Calculated properties

compound	space group	case	functional	remark	result
Cl-covered Pt(110) at a coverage of 4.6 Cl atoms/nm², starting from the clean surface	-	reaction 1/2 Cl2(g) → Cl(surface), 0.87 nm² supercell	RPBE//r2SCAN+rVV10	r2SCAN+rVV10 missed its lab check; its electronic state is in doubt; r2SCAN+rVV10's magnetism here may be an artefact	mean reaction energy between zero coverage and this coverage -1.56 eV; average reaction energy from 2.3 per nm² to this coverage -1.54 eV
gaseous BH3(py)⁺	-	doublet, cation of: trihydrido(pyridine)boron	ωB97X-D3(BJ)	-	largest H–B–N bond angle 120 degrees
interstitial Ga solute atom in amorphous Si:H with c_H = 10 at.%	-	charge state +1, EF at midgap, averaged over the lowest-energy site of each cell	r2SCAN	not checked against measurements; a learned potential made the glass	solution energy relative to bulk Ga 0.05 eV; solution energy referenced to the isolated Ga atom -2.79 eV
ZB InP	-	vanadium on the In site	HSE06	-	nearest-neighbour distance dNN of V (neighbour: P), charge 0 2.42 Å; magnitude of the V displacement from its lattice site for defect charge 0 0.06 Å
freestanding monolayer 2H-WSe2 with CH2 at the Se site	-	-	r2SCAN+rVV10 + SOC	such values missed their lab check	charge-state transition level (0/1-) referenced to the VBM 1.67 eV; charge-state transition level (0/1-) under the CBM -0.26 eV; charge-state transition energy E(0/-1) on the absolute vacuum scale -3.42 eV
H-occupied O vacancy in amorphous In-Zn oxide with In:Zn = 1:1	-	-	HSE06	a learned potential made the glass; not checked against measurements; the RPA puts such levels lower in energy; leaves out sites that trap nothing; some of its traps are shallow in r2SCAN, and may ionise in a larger cell	σ of ε(+1/-1) over sites 0.36 eV; transition energy E(+1/-1), standard deviation over sites, after any downhill jump in each charge state 0.25 eV
AlAs	F-43m, #216	O on As's site at the intrinsic stacking fault on (111), in the q = +1 charge state	r2SCAN	not checked against measurements	dopant segregation energy at the site closest to the fault plane, taken from the side of the polar fault with the lower dopant energy, negative values meaning segregation is favored -0.012 eV; dopant segregation energy at the most favorable site near the fault, taken from the side of the polar fault with the lower dopant energy, negative values meaning segregation is favored -0.041 eV
diffusion of the interstitial H along the Σ5 (310)[001] symmetric tilt grain boundary in CsCl-type RhAl	-	-	r2SCAN	not checked against measurements	segregation energy relative to the same defect in bulk RhAl (negative = favourable) -1.47 eV